DFT results

Crystal	Space group	Method	Lowest zone-center optical phonon frequency (negative if imaginary) [cm⁻¹]
SnNbHf$_{2}$	Cmcm, #63	PET-OMat-S (machine-learned potential)	76.97
Sn$_{2}$NiPdLa$_{2}$	P$\bar{6}$m2, #187	DFT-HSE06	38.83
PbCo$_{7}$	I4/mmm, #139	MACE-MPA-0 (machine-learned potential)	39.81
NiBaSe$_{3}$	P6$_{3}$/mmc, #194	PET-OMAD-S (machine-learned potential)	35.99